D513 Ni2Al3(11-20) with one adsorbed F atom per cell, 135 Å² surface cell by r2SCAN => mean Al-F nearest-neighbour distance for bonds between added atoms and the substrate 1.87 Å
D513 Cu2Al3(11-20) with one adsorbed F atom per cell, 142 Å² surface cell by r2SCAN => mean Al-F nearest-neighbour distance for bonds between added atoms and the substrate 1.87 Å